Crystal  Case  Functional  Result
aqueous [Al(C7H4O3)(H2O)4]⁺  octahedral, singlet, ligand bound by 1 carboxyl O and 1 phenolic O; ligand, in any protonation state: salicylate  B3LYP-D4/C-PCM with no outer waters  bond length from Al to the ligand's phenolic O 1.795 Å; bond distance between the aluminum centre and the carboxyl O donor atom 1.818 angstrom; shortest Al–Ow bond distance 1.941 angstrom; maximum Al–O(water) bond length 1.973 angstrom
Al(C6H5O3)(H2O)4²⁺ (aq)  octahedral, singlet, ligand bound by 1 carbonyl O and 1 phenolic O; ligand, in any protonation state: maltolate  B3LYP-D4/C-PCM with no outer waters  bond length from Al to the ligand's phenolic O 1.837 Å; bond length from Al to the ligand's carbonyl O 1.894 Å; shortest Al–Ow bond distance 1.913 angstrom; maximum Al–O(water) bond length 1.948 angstrom